First-principles data

an intermediate of the gas-phase ligand exchange Cu(hfac)(cod) + AlH3 → CuH(cod) + AlH2(hfac) (singlet, with both the old and the new bonds; cod: 1,5-cyclooctadiene, hfac: hexafluoroacetylacetonate) was studied in ωB97M-V//ωB97X-D3(BJ) (remark: not checked against measurements), where its ΔH(298 K) relative to separated reactants equals -141.7 kJ/mol.
the reactant complex of the gas-phase abstraction TaH3Cp2 + NH2 → TaH2Cp2 + NH3 (doublet) was studied in r2SCAN-D4//ωB97X-D3(BJ) (remark: not checked against measurements; strong spin-orbit coupling is left out), where its ΔH(298 K) relative to separated reactants equals -13.9 kJ/mol.
Within r2SCAN-D4//ωB97X-D3(BJ), the product complex of the gas-phase protolysis Rh(CH2CHCHCH2)Cp + PH3 → Rh(CH2CHCHCH2)(PH2) + CpH (singlet) (remark: not checked against measurements) is found to have a ΔH(298 K) relative to separated reactants of 15.4 kJ/mol.
a gas-phase ligand-exchange intermediate for HfF4 + Al(N(CH3)2)3 → Hf(N(CH3)2)F3 + Al(N(CH3)2)2F (singlet, with both the old and the new bonds) was studied in PBE0-D3(BJ)//ωB97X-D3(BJ) (remark: not checked against measurements), where its ΔH(298 K) relative to separated reactants equals -207.2 kJ/mol.